{"compound": "Ba1 Ga2 In1 Sn1", "space_group": "Imm2", "method": "r2SCAN", "absorption cross section per unit volume of a small sphere in water from 400 to 700 nm [μm²/μm³]": 11, "absorption cross section per unit volume of a small sphere in water from 700 to 1350 nm [μm²/μm³]": 4.4}
{"compound": "Ag2Ga3Sn", "space_group": "Cmcm", "method": "r2SCAN", "absorption cross section per unit volume of a small sphere in water from 400 to 700 nm [μm²/μm³]": 8.0, "absorption cross section per unit volume of a small sphere in water from 700 to 1350 nm [μm²/μm³]": 1.7}
{"compound": "C8H4Cl2S8", "space_group": "C2/m", "method": "r²SCAN+rVV10", "absorption cross section per unit volume of a small sphere in water from 400 to 700 nm [μm²/μm³]": 2.6, "absorption cross section per unit volume of a small sphere in water from 700 to 1350 nm [μm²/μm³]": 9.2}
{"compound": "Tl1 Yb2", "space_group": "Pnma", "method": "r2SCAN", "absorption cross section per unit volume of a small sphere in water from 400 to 700 nm [μm²/μm³]": 20, "absorption cross section per unit volume of a small sphere in water from 700 to 1350 nm [μm²/μm³]": 5.6}
{"compound": "Ag2Au3Ga2", "space_group": "C2/m", "method": "r2SCAN", "absorption cross section per unit volume of a small sphere in water from 400 to 700 nm [μm²/μm³]": 16, "absorption cross section per unit volume of a small sphere in water from 700 to 1350 nm [μm²/μm³]": 2.9}
{"compound": "Al2 Ga3 Zr1", "space_group": "Cmmm", "method": "r2SCAN", "absorption cross section per unit volume of a small sphere in water from 400 to 700 nm [μm²/μm³]": 8.5, "absorption cross section per unit volume of a small sphere in water from 700 to 1350 nm [μm²/μm³]": 3.2}
{"compound": "B6 Cu1 Sc2", "space_group": "Pbam", "method": "r2SCAN", "absorption cross section per unit volume of a small sphere in water from 400 to 700 nm [μm²/μm³]": 17, "absorption cross section per unit volume of a small sphere in water from 700 to 1350 nm [μm²/μm³]": 7.1}
{"compound": "P1 Pd6 Sn2", "space_group": "P-62m", "method": "r2SCAN", "absorption cross section per unit volume of a small sphere in water from 400 to 700 nm [μm²/μm³]": 17, "absorption cross section per unit volume of a small sphere in water from 700 to 1350 nm [μm²/μm³]": 4.3}